Calculated properties

Crystal, System, Theory, Remark, Result
otherwise H-terminated Si(110), "band of the Si-H stretch of SiH bonded to three Si (2 modes per cell) at the reacting site after the step SiH2Cl2(g) → SiH2Cl* + Cl* (at two bonded surface atoms (bare Ge and bare Ge)), cell area 1.3 nm²", PBEsol, the product may have lower forms, average bond length for the stretching mode 1.505 Å
amorphous SiO₂ surface model (OH coverage = 4.1 nm⁻²), "band of the antisymmetric Si-O stretch of O bonded to two Si (mixed with the Si-O stretch of OH bonded to Si; the lower in wavenumber of 2 such; one mode per cell) at the reacting site after the step O-H* + O-SiMe2(NMe2)* → (O)2SiMe2* + HNMe2 (earlier: SiMe2(NMe2)2 binds at O-H and loses NMe2 as HNMe2), cell area 1.5 nm²", r2SCAN+rVV10, "one small patch, and a learned potential made the glass; the product may have lower forms", average bond length for the stretching mode 1.648 Å; Cartesian spring constant between the bonded atoms along the internuclear axis 21.9 eV/Å²; contrib. of named motion to band 60 %
β-Si3N4(0001) with 6.0 NH2 and 6.0 NH per nm², "band of the less bonded N-H stretch of hydrogen-bonded NH2 bonded to Mo and Si (one mode per cell) at the reacting site after the step Mo(CO)6 → Mo(CO)5* + CO, 1.5 nm² cell", r2SCAN+rVV10, the product may have lower forms, average bond length for the stretching mode 1.021 Å; Cartesian spring constant between the bonded atoms along the internuclear axis 38.5 eV/Å²; length of the H···N hydrogen bond 2.43 Å
"hydroxylated α-Al2O3(1-102), with 4.1 terminal OH and 4.1 bridging OH per nm²", "band of the O-H stretch of hydrogen-bonded OH bonded to three Al (5 modes per cell), 1.2 nm² cell", r2SCAN+rVV10, -, average bond length for the stretching mode 1.013 Å; Cartesian spring constant between the bonded atoms along the internuclear axis 28.9 eV/Å²; length of the H···O hydrogen bond 1.65 Å
"(NH₂ + H)/AlN(101̄0) at full coverage (one NH₂ atop each surface Al, one H atop each surface N)", "band of the Mo-O stretch of O bonded to Mo (mixed with the bend of NH bonded to Al and Mo; the higher in wavenumber of 2 such; one mode per cell) at the reacting site after the step N-H* + MoO2Cl2 → N-MoO2Cl* + HCl, cell area 0.9 nm²", rev-vdW-DF2, the product may have lower forms, average bond length for the stretching mode 1.706 Å
otherwise H-terminated Ge(110), "band of the symmetric Ge-H stretch of GeH3 bonded to Ge (one mode per cell) at the reacting site before the step GeH3* → GeH* + H2(g) (at two bonded surface atoms (Ge-GeH3 and Ge-H)), cell area 1.4 nm²", rev-vdW-DF2, -, average bond length for the stretching mode 1.544 Å
hydroxylated (001) surface of monoclinic HfO₂ with 7.6 bridging OH groups per nm², "band of the O-H stretch of hydrogen-bonded OH bonded to two Hf (the higher in wavenumber of 2 such; one mode per cell) at the reacting site after the step O-H* + HfCl4 → O-HfCl3* + HCl, cell area 1.1 nm²", rev-vdW-DF2, the product may have lower forms, average bond length for the stretching mode 0.990 Å